Computed values

We ran r2SCAN+rVV10 on the (110) surface of Zr2AgIn in P4/mmm (8.8 Å film) (remark: doubtful) and found that its average DOS within approximately ±0.2 eV of the Fermi level is 1.085 states/eV per atom.
When the (100) face of orthorhombic Sb₄Se₃Te₃ in Immm (8.5-Å-thick slab) is calculated with HSE06 hybrid DFT (remark: doubtful: it includes the strain energy of another functional's geometry), the surface energy σ is 0.18 J/m².
We ran DFT (PBEsol) on monoclinic Lu₄Te₃S₄ in C2/m and found that its mean atomic volume is 25.2 Å³/atom.
We ran r2SCAN meta-GGA on tetragonal Zr₅TaIr₂ in P4̄m2 and found that its E_f is -0.47 eV per atom.
We ran WC on the (001) surface of Sr8Ag in I4/mmm (4.4 Å film) (remark: doubtful) and found that its work function Φ is 1.35 eV.
We ran DFT (PBEsol) on Cr substituting for Si in MgSiO3 post-perovskite in Cmcm (25% Cr) and found that its M_tot per cell is 2 μB and its maximum local spin moment is 1.735 μB.
We ran HSE06 hybrid DFT on Y substituting for Ba in BaTeSe2 in P4mm (1 in 8) and found that its energy of substitution is 0.84 eV.
When orthorhombic Ca₂CuAu in Cmmm is calculated with DFT (PBEsol), the incompressibility is 49 GPa.
When the Y_{Sr} defect in orthorhombic SrSc₂TiO₆ in Pmn2₁ (1/4 substitution) is calculated with HSE06 hybrid DFT, the calculated width of the largest electronic gap close to EF is 2.713 eV, the calculated energy separation between the highest filled and lowest empty states is 2.143 eV, the M_tot per cell is 1 μB and the maximum local spin moment is 0.737 μB.
When the (11-20) surface of SrPbSe2 in R-3m (8.7 Å film) is calculated with DFT (PBEsol), the IP is 4.41 eV.
We ran r2SCAN meta-GGA on the C_{O} defect in cubic Sc₃SnO in Pm3̄m (1/8 substitution) and found that its energy of substitution is 3.38 eV.
When the V_{Cd}⁰ defect in orthorhombic MgCdTe₂ in Pmn2₁ (32-atom supercell, elemental reference states) is calculated with r2SCAN meta-GGA, the defect formation enthalpy ΔHf is 3.38 eV.